DFT results

compound, space group, theory, result
YReB4, "Pbam, #55", r²SCAN, elastic modulus c44 197 GPa; elastic modulus c55 200 GPa; elastic modulus c66 224 GPa
Zr2ON2, "Cm, #8", r²SCAN, Zr–N nearest-neighbor distance 2.08 angstrom; Zr–O nearest-neighbor distance 2.09 angstrom